First-principles data

Formula  Space group  System  Functional  Remark  Result
beta-Si3N4  P63/m  interstitial Fe, in its lowest form at each charge  DD-r²SCAN  the supercell may bias an open shell's anisotropy; not checked against measurements  one third of the trace of the isotropic elastic dipole tensor, Tr(P)/3, in the +1 charge state with the Fermi energy at the valence-band edge (positive if the defect expands the lattice) 3.1 eV
bcc tantalum metal  -  Ga_Ta  RPBE  the same calculation in PBEsol missed its lab check  isotropic elastic dipole (positive for lattice expansion) -2.7 eV
magnesia  #225  Mn_i, in the lowest form on its migration path  DFT (PBEsol)  a rival form or path lies close; the supercell may bias an open shell's anisotropy; not checked against measurements  one third of the trace of the isotropic elastic dipole tensor, Tr(P)/3, in the +2 charge state with the Fermi energy at the valence-band edge (positive if the defect expands the lattice) 27.4 eV
zinc-blende ZnSe  F-43m  Pb on Zn's site, in its lowest form at each charge  DFT (r2SCAN)  not checked against measurements  one third of the trace of the isotropic elastic dipole tensor, Tr(P)/3, in the +2 charge state with the Fermi energy at the valence-band edge (positive if the defect expands the lattice) 10.5 eV
diamond-cubic germanium  -  substitutional vanadium impurity, in its lowest form at each charge  DFT (r2SCAN)  -  one third of the trace of the isotropic elastic dipole tensor, Tr(P)/3, in the -1 charge state with the Fermi energy at the valence-band edge (positive if the defect expands the lattice) 2.0 eV